Simulation summary

compound	case	method	remark	isotropic ⁶⁹Ga hyperfine coupling a [MHz]	axial ⁶⁹Ga hyperfine coupling b (A∥ = a + 2b) [MHz]
beta-gallium oxide	C_O-V_O complex, charge -1, spin 1/2, on the O site with 3 Ga at a mean 1.91 Å and the O site with 4 Ga at a mean 2.01 Å, about Cs symmetry, nucleus: Ga with 3 O at 1.86 to 1.89 Å, with the most spin	r2SCAN on HSE06 geometries	this charge is never the stable one; the isotropic part lacks core polarization; in a test radical the isotropic part was over 25% off the all-electron value	3196	84.9
gallium nitride (GaN)	Mn_Ga-H_i complex, charge 0, spin 5/2, about C3v symmetry, nucleus: Ga with 4 N at 1.93 to 1.95 Å, 3.85 Å from the atom with the most spin, mean of 3 alike	r2SCAN on HSE06 geometries	the isotropic part lacks core polarization; in a test radical the isotropic part was over 25% off the all-electron value	-0.85	0.28
gallium arsenide (GaAs)	B_Ga-Ga_As complex, charge -1, spin 1/2, about Cs symmetry, nucleus: Ga with 3 As at 2.46 to 2.52 Å and 1 Ga at 2.52 Å, 2.52 Å from the atom with the most spin, mean of 2 alike	r2SCAN on HSE06 geometries	the isotropic part lacks core polarization; in a test radical the isotropic part was over 25% off the all-electron value	484	40.9
gallium phosphide (GaP)	V_Ga-H_i complex, charge 0, spin 1, about C3v symmetry, nucleus: Ga with 4 P at 2.34 to 2.37 Å, 2.34 Å from the atom with the most spin, mean of 3 alike	PBEsol on HSE06 geometries	the isotropic part lacks core polarization	-14.0	-0.55